Calculated properties

| crystal | case | theory | remark | result |
|---|---|---|---|---|
| gaseous WCl3(OH) | name: trichloro(hydroxo)tungsten | ωB97X-D3(BJ) | - | highest Hirshfeld spin population on one Cl atom 0.17; Hirshfeld spin population on the hydroxo ligand 0.09 |
| Cl substituting for one Si atom in the outermost atomic layer of Si-terminated NiSi$_{2}$(111) | off-site relaxation of Cl | RPBE on rescaled rev-vdW-DF2 geometries | the same calculation in rev-vdW-DF2 missed its lab check on pure metals; metastable, as the impurity lies lower away from the site | substitution energy (Cl taken from gaseous HCl minus ½ H2, Si returned to solid Si) 0.63 eV; segregation energy (from the like site 4.6 Å deep, negative if this site is favored) -2.83 eV |